DFT results

r²SCAN gives FMg₃N₃Ta in Pm-3m, #221 a bulk modulus of 204 GPa.
r²SCAN predicts that CuNb in P4/nmm, #129 has a volume of 15 Å³ per atom.
r2SCAN+rVV10 predicts that STe₈ in C2, #5 (temperature: 300) has a lattice thermal conductivity in its best direction at 300 K by the Boltzmann equation in r2SCAN of 1.47 W/(m K), a mean lattice thermal conductivity with one isotope of each element at 300 K by the Boltzmann equation in r2SCAN of 1.10 W/(m K), a share of the heat-carrying phonons' scattering that is by four-phonon collisions at 300 K by the Boltzmann equation in r2SCAN of 7.7 %, a free path beyond which half of the heat is carried at 300 K by the Boltzmann equation in r2SCAN of 20.0 nm, a lattice thermal conductivity along a at 300 K by the Boltzmann equation in r2SCAN of 0.99 W/(m K) and a lattice thermal conductivity along b at 300 K by the Boltzmann equation in r2SCAN of 0.83 W/(m K).
a learned potential, in random cells that it relaxed and DFT didn't predicts that Ge₂H₆HgP₆Si₂₀ in R-3, #148 (pair: Ge Si) has an ordering energy by a learned potential, in cells that it relaxed and DFT didn't of 8 meV per atom.
r²SCAN predicts that CaGeN₂ in P4₁2₁2, #92 has a density of 4.32 g/cm³, an energy above competing phases of 23 meV/atom and a cohesive energy of 4.65 eV/atom.
r2SCAN+U predicts that wolframite-type FeO₄V has a density of 4.76 g/cm³ and an energy above competing phases of 31 meV/atom. In the lab, FeO4V (P-1) shows a density of 3.6 g/cm³.
r²SCAN gives La₂O₂P₂Si in Ibam, #72 a net magnetic moment of 0.0 μB per atom.
r²SCAN predicts that O₈Pt₃Sn in P2/m, #10 has a density of 9.64 g/cm³, an energy above competing phases of 48 meV/atom and a cohesive energy of 4.47 eV/atom.